{"formula": "Na2Li2ZrO4", "sg": "#12", "case": "neutral interstitial lithium, 27-site supercell", "xc": "SCAN+rVV10", "net spin magnetic moment per cell [μ_B]": 1, "largest local magnetic moment (spin contribution) [μ_B]": 0.041}
{"formula": "MgVO3", "sg": "#63", "case": "arsenic replacing oxygen (4-fold site), 1 out of 18", "xc": "PBEsol", "net spin magnetic moment per cell [μ_B]": 5, "largest local magnetic moment (spin contribution) [μ_B]": 0.746}
{"formula": "Sr2Nb2O7 (strontium pyroniobate)", "sg": "#12", "case": "neutral niobium-site vacancy, 33-site supercell", "xc": "LDA", "net spin magnetic moment per cell [μ_B]": 3, "largest local magnetic moment (spin contribution) [μ_B]": 0.586}
{"formula": "CuHgF5", "sg": "#12", "case": "zinc replacing copper, 1 out of 4", "xc": "r2SCAN+D3(BJ)", "remark": "doubtful: the moment doesn't fit the electron count, so bands are partly filled on this k-mesh", "net spin magnetic moment per cell [μ_B]": 1.604, "largest local magnetic moment (spin contribution) [μ_B]": 1.109}